Formula; Symmetry; Case; Theory; Result; observed
CuPtMo2S6; C2/m; -; r²SCAN+rVV10; "mass density 6.14 g/cm^3; decomposition energy (negative if stable) 42 meV atom⁻¹; E_coh per atom 4.79 eV atom⁻¹; DOS at the Fermi level 0.27 per eV per atom"; -
NaCoTaO4; P1; -; r²SCAN+U; "mass density 6.84 g/cm^3; decomposition energy (negative if stable) 43 meV atom⁻¹"; -
FeCo3Ni4Si4; P6_3/mmc; -; r2SCAN; "mass density 7.46 g/cm^3; decomposition energy (negative if stable) 135 meV atom⁻¹; E_coh per atom 5.03 eV atom⁻¹; DOS at the Fermi level 0.54 per eV per atom"; -
V2NiH6; Cm; -; r2SCAN; "mass density 4.77 g/cm^3; decomposition energy (negative if stable) 38 meV atom⁻¹; E_coh per atom 3.27 eV atom⁻¹; DOS at the Fermi level 0.17 per eV per atom"; -
Y3BiO6; R-3; -; r²SCAN+rVV10; "mass density 6.15 g/cm^3; decomposition energy (negative if stable) 49 meV atom⁻¹; E_coh per atom 6.50 eV atom⁻¹"; -
Zn2InCrS5; P21/c; -; r²SCAN+rVV10; "mass density 4.08 g/cm^3; decomposition energy (negative if stable) 49 meV atom⁻¹; E_coh per atom 3.71 eV atom⁻¹"; -
Zr7C2; C2/m; -; r2SCAN; "mass density 6.24 g/cm^3; decomposition energy (negative if stable) 89 meV atom⁻¹; E_coh per atom 6.52 eV atom⁻¹; DOS at the Fermi level 0.91 per eV per atom"; -
VAsO5; P1; -; r2SCAN; "mass density 2.82 g/cm^3; E_coh per atom 4.65 eV atom⁻¹"; -
BaTcO3; Pm-3m; -; r2SCAN; "mass density 7.14 g/cm^3; decomposition energy (negative if stable) -69 meV atom⁻¹; E_coh per atom 5.78 eV atom⁻¹"; -
NiTiMoO6; Pbcn; -; r2SCAN; "mass density 5.28 g/cm^3; decomposition energy (negative if stable) 6 meV atom⁻¹; E_coh per atom 5.89 eV atom⁻¹"; -
Ca2TiSe4; Pnma; -; r2SCAN; "mass density 3.59 g/cm^3; decomposition energy (negative if stable) 72 meV atom⁻¹; E_coh per atom 4.52 eV atom⁻¹"; -
NbSiSb; P4/nmm; no spin; r²SCAN+rVV10; "mass density 7.41 g/cm^3; E_coh per atom 5.29 eV atom⁻¹; DOS at the Fermi level 0.155 per eV per atom"; -
YGa3O6; C2/c; -; r2SCAN; "mass density 5.68 g/cm^3; decomposition energy (negative if stable) 36 meV atom⁻¹; E_coh per atom 5.51 eV atom⁻¹"; -
Ni2MoSe5; P3m1; -; r²SCAN+rVV10; "mass density 6.67 g/cm^3; decomposition energy (negative if stable) 45 meV atom⁻¹; E_coh per atom 4.13 eV atom⁻¹; DOS at the Fermi level 0.36 per eV per atom"; -
NiSiSb; P2_1/c; -; r2SCAN; "mass density 6.76 g/cm^3; decomposition energy (negative if stable) 181 meV atom⁻¹; E_coh per atom 4.09 eV atom⁻¹; DOS at the Fermi level 0.11 per eV per atom"; -
LuZrFe8B2; P6/mmm; -; r2SCAN; "mass density 8.12 g/cm^3; decomposition energy (negative if stable) 107 meV atom⁻¹; E_coh per atom 5.17 eV atom⁻¹; DOS at the Fermi level 0.48 per eV per atom"; -
Co3Ge; P63/mmc; -; r2SCAN; "mass density 9.19 g/cm^3; E_coh per atom 4.43 eV atom⁻¹; DOS at the Fermi level 0.82 per eV per atom"; -
Ni6Ir; C2; no spin; r2SCAN; "mass density 11.74 g/cm^3; E_coh per atom 4.93 eV atom⁻¹; DOS at the Fermi level 2.103 per eV per atom"; -
Sb2TeS2; R3m; -; r²SCAN+rVV10; "mass density 5.38 g/cm^3; decomposition energy (negative if stable) 44 meV atom⁻¹; E_coh per atom 3.06 eV atom⁻¹"; -
Sr2InAlO5; P-1; -; r2SCAN; "mass density 5.21 g/cm^3; decomposition energy (negative if stable) 7 meV atom⁻¹; E_coh per atom 5.47 eV atom⁻¹"; -
NbMn4Ga2C3; R-3m; -; r2SCAN; "mass density 7.08 g/cm^3; decomposition energy (negative if stable) 48 meV atom⁻¹; E_coh per atom 5.01 eV atom⁻¹; DOS at the Fermi level 0.36 per eV per atom"; -
Ti2In2N; R-3m; -; r2SCAN; "mass density 6.84 g/cm^3; decomposition energy (negative if stable) 35 meV atom⁻¹; E_coh per atom 4.72 eV atom⁻¹; DOS at the Fermi level 0.56 per eV per atom"; -
GeSi2Te5; Cmcm; -; r²SCAN+rVV10; "mass density 4.80 g/cm^3; decomposition energy (negative if stable) 46 meV atom⁻¹; E_coh per atom 3.31 eV atom⁻¹; DOS at the Fermi level 0.07 per eV per atom"; -
Ge3N4; P2_1/m; -; r2SCAN; "mass density 4.91 g/cm^3; decomposition energy (negative if stable) 402 meV atom⁻¹; E_coh per atom 4.16 eV atom⁻¹"; Ge3N4 (rhombohedral, R-3): density 5.25 g/cm³ (pycnometry)
Ni3SnTe4; P6_3/mmc; -; r²SCAN+rVV10; "mass density 7.82 g/cm^3; decomposition energy (negative if stable) 61 meV atom⁻¹; E_coh per atom 3.74 eV atom⁻¹; DOS at the Fermi level 0.53 per eV per atom"; -
SrMg2O3; P2_1/m; -; r2SCAN; "mass density 3.87 g/cm^3; decomposition energy (negative if stable) 84 meV atom⁻¹; E_coh per atom 5.18 eV atom⁻¹"; -
HfMnNiZn2Ge4; Amm2; -; r2SCAN; "mass density 7.34 g/cm^3; decomposition energy (negative if stable) 57 meV atom⁻¹; E_coh per atom 3.89 eV atom⁻¹; DOS at the Fermi level 0.16 per eV per atom"; -
MgMo2O4; Fd-3m; -; r2SCAN; "mass density 5.73 g/cm^3; decomposition energy (negative if stable) 185 meV atom⁻¹; E_coh per atom 5.55 eV atom⁻¹"; -
Ag5SbPON; P1; -; r²SCAN+rVV10; "mass density 7.98 g/cm^3; decomposition energy (negative if stable) 82 meV atom⁻¹; E_coh per atom 3.67 eV atom⁻¹; DOS at the Fermi level 0.24 per eV per atom"; -
Cu4Si3; Amm2; -; r2SCAN; "mass density 5.80 g/cm^3; decomposition energy (negative if stable) 59 meV atom⁻¹; E_coh per atom 4.22 eV atom⁻¹; DOS at the Fermi level 0.19 per eV per atom"; -
Ni3Ge2; R-3m; -; r2SCAN; "mass density 8.24 g/cm^3; decomposition energy (negative if stable) 6 meV atom⁻¹; E_coh per atom 4.61 eV atom⁻¹; DOS at the Fermi level 0.60 per eV per atom"; -
NiCoTe3; Imma; -; r²SCAN+rVV10; "mass density 7.58 g/cm^3; decomposition energy (negative if stable) 11 meV atom⁻¹; E_coh per atom 3.69 eV atom⁻¹; DOS at the Fermi level 0.40 per eV per atom"; -